1. Ru(0001) (clean surface), reaction Ru(tmm)(CO)3 → Ru(tmm)(CO)2* + CO* (Ru(tmm)(CO)3 = tricarbonyl(trimethylenemethane)ruthenium) at a full inhibitor layer of 3-hexyne (bound by hexyne → C6H9* + ½ H2; 3.2 per nm²), less one molecule per cell,, 1.57 nm² cell: r²SCAN+rVV10 (remark: the inhibitors move aside, over an unknown barrier) atoms-in-molecules (AIM) charge of the reacting C atom at the transition state 0.72 e